Calculated properties

GGA-PBE run on Ta3Mo3C4 in P3m1, under biaxial strain of +1.6% in the (0001) plane, other dimensions fixed finished: mean NN distance = 2.180 Å, smallest first-neighbour distance of carbon = 2.079 Å, distance from C to its farthest first-shell neighbor = 2.276 Å
r²SCAN run on Al4HfZrC5 in R3m, under biaxial strain of +1.5% in the (0001) plane, other dimensions fixed finished: mean NN distance = 2.101 Å, smallest first-neighbour distance of hafnium = 2.352 Å, distance from Hf to its farthest first-shell neighbor = 2.379 Å
GGA-PBE run on SnSTe, isolated sheet finished: mean NN distance = 2.823 Å, separation of the outermost nuclei along the surface normal = 4.036 Å, a = 3.636 Å, ⟨d_NN⟩ (Sn site, 3-fold coordination) = 2.603 Å
DFT-LDA run on TaNbVN3 in P3m1, +2% uniaxial strain along [1-100], other dimensions held finished: mean NN distance = 2.145 Å, smallest first-neighbour distance of vanadium = 2.094 Å, distance from V to its farthest first-shell neighbor = 2.121 Å